First-principles data

Formula; Space group; Method; Remark; CdSnO3–ZnSnO3 mixing energy (R-3c endmembers as reference) [meV atom⁻¹]
ordered Zn0.5Cd0.5SnO3; R32, rhombohedral; PBEsol; doubtful: the cell and its end members may not have kept one structure; 18.88